Within r²SCAN+rVV10, monoclinic Mn₂NbTe₃ (P2₁/m) is found to have a d_NN(Mn–Te) of 2.65 Å and a d_NN(Mn–Nb) of 2.68 Å. rhombohedral Ba₃O₆RbSb (R3̄c) was studied in DFT (r2SCAN), where its d_NN(Sb–O) equals 2.04 Å, its d_NN(Rb–O) equals 2.74 Å and its d_NN(Ba–O) equals 2.76 Å. SiP4H8 (P21/c) was studied in r²SCAN+rVV10, where its d_NN(P–H) equals 1.42 Å and its d_NN(Si–P) equals 2.26 Å. Within DFT (r2SCAN), orthorhombic Ce₃N₄Y (Cmmm) is found to have a d_NN(Y–N) of 2.48 Å and a d_NN(Ce–N) of 2.52 Å. monoclinic Co₂Ga₃Sc₂ (C2/m) was studied in DFT (r2SCAN), where its d_NN(Co–Ga) equals 2.40 Å and its d_NN(Sc–Co) equals 2.65 Å. orthorhombic ordered Ba₁.₅Ca₀.₅Sb (Immm) was studied in r²SCAN+rVV10, where its d_NN(Ca–Sb) equals 3.48 Å and its d_NN(Ba–Sb) equals 3.52 Å. orthorhombic La₄PdRu₂ (Fdd2) was studied in DFT (r2SCAN), where its d_NN(La–Ru) equals 2.50 Å and its d_NN(La–Pd) equals 2.97 Å. Ba2OS (Pnma) was studied in r²SCAN+rVV10, where its d_NN(Ba–O) equals 2.50 Å and its d_NN(Ba–S) equals 3.02 Å.